First-principles data

FeRh$_2$S$_4$ [P$\bar{1}$, no. 2], keeping the FeRh$_2$Se$_4$ lattice / PBEsol / net magnetic moment: 0.00 μB per atom